Computed values

crystal & symmetry & theory & electron effective mass [m_e] \\
\hline
VRb2Se3 & C2/m, No. 12 & r2SCAN+rVV10 & 3.80 \\
Mg2SbO6As & Cmcm, No. 63 & r²SCAN & 0.94 \\
CoScO3 & Pnma & r2SCAN+U & 1.80 \\
C12H11N3O & P2_1, No. 4 & r2SCAN+rVV10 & 6.50 \\
tetragonal PbCsBr3 & - & r2SCAN+rVV10 & 0.25 \\
GdEuNaH6 & P3, No. 143 & r²SCAN & 0.92 \\
Fe2BiBa3O8 & P-3m1, No. 164 & r2SCAN+U & 1.00 \\
RuUS3 & Pnma, No. 62 & r²SCAN & 5.30 \\
C18H18O6Zn & C2, No. 5 & r2SCAN+rVV10 & 5.20 \\
CsCuRhCl6 & C2 & r2SCAN+rVV10 & 18.00 \\
ScIrF6 & R-3 & r²SCAN & 1.50 \\
Np2UNa2S6 & C2/m, No. 12 & r2SCAN+rVV10 & 1.60 \\
MgKCl2F & P4/mmm, No. 123 & r²SCAN & 0.42 \\
C13H19NO4 & P2_1, No. 4 & r2SCAN+rVV10 & 10.00 \\
Ta2Ca3O8 & Cmce, No. 64 & r²SCAN & 0.54 \\
Cd3Ga2Cl8 & C2/m & r2SCAN+rVV10 & 0.69 \\
Pb2B2O5 & P1, No. 1 & r²SCAN & 1.20 \\
Sr2Zn3P2O14Te2 & P2_1/c, No. 14 & r²SCAN & 1.50 \\
YKFr2Cl6 & Fm-3m, No. 225 & r2SCAN+rVV10 & 1.20 \\
In3PdK3O8 & R-3m, No. 166 & r²SCAN & 1.10 \\
MnMgPbCl6 & P-31c, No. 163 & r2SCAN+U+rVV10 & 1.30 \\
C8H20Br2N2 & P2_1/c, No. 14 & r2SCAN+rVV10 & 1.20 \\
WTe3O12 & P2, No. 3 & r²SCAN & 0.62 \\
TaCuO3 & Pnma, No. 62 & r²SCAN & 0.65 \\